Simulation summary

- (010)-oriented HfGeN₂O surface in No. 9, film thickness 6.2 Å: HSE03 (remark: doubtful: the cells may differ in a second way, such as a distortion that only some of them made, so their differences needn't come from the stated change) calculated bandgap 2.89 eV
- Fr2Na3I5 in C2/m: HSE03 calculated bandgap 4.20 eV